Calculated properties

* WCo4Al (P-3m1): GGA-PBEsol wavenumber of the lowest-lying optical phonon at the Brillouin zone centre (negative if imaginary) 57.54 cm-1
* IrRh4Al5 (P4/mmm, tetragonal): GGA-PBEsol wavenumber of the lowest-lying optical phonon at the Brillouin zone centre (negative if imaginary) 71.93 cm-1
* Mo3GeSi5 (Imm2): PET-OMAD-S (machine-learned potential) wavenumber of the lowest-lying optical phonon at the Brillouin zone centre (negative if imaginary) 162.3 cm-1
* SrCaSb (I4/mmm, tetragonal): GGA-PBEsol wavenumber of the lowest-lying optical phonon at the Brillouin zone centre (negative if imaginary) 64.12 cm-1
* PtCu2Al (F-43m, cubic): EAM (force field) wavenumber of the lowest-lying optical phonon at the Brillouin zone centre (negative if imaginary) 140.4 cm-1
* BiInSb2Se6 (Cm, monoclinic): MACE-MPA-0+D3(BJ) (machine-learned potential) wavenumber of the lowest-lying optical phonon at the Brillouin zone centre (negative if imaginary) 40.54 cm-1
* CsTaSBr4 (C2, monoclinic): PET-MAD-S 1.6 (machine-learned potential) wavenumber of the lowest-lying optical phonon at the Brillouin zone centre (negative if imaginary) 41.95 cm-1
* Ta5Mn4Fe (P4/mmm, tetragonal): r²SCAN wavenumber of the lowest-lying optical phonon at the Brillouin zone centre (negative if imaginary) 56.28 cm-1
* Hf4GaGeC2 (P-6m2, hexagonal): GGA-PBEsol wavenumber of the lowest-lying optical phonon at the Brillouin zone centre (negative if imaginary) 56.31 cm-1
* Hf6Fe5Ni (Immm): SevenNet-0 (machine-learned potential) (remark: doubtful: it relaxed to a cell whose proportions differ from the given one's by over 8%) wavenumber of the lowest-lying optical phonon at the Brillouin zone centre (negative if imaginary) 64.40 cm-1
* ZnMoF6 (C2/m): rVV10 wavenumber of the lowest-lying optical phonon at the Brillouin zone centre (negative if imaginary) -204.2 cm-1
* Hf4AlP (P4/mcc, tetragonal): PET-OMAD-S (machine-learned potential) wavenumber of the lowest-lying optical phonon at the Brillouin zone centre (negative if imaginary) 74.63 cm-1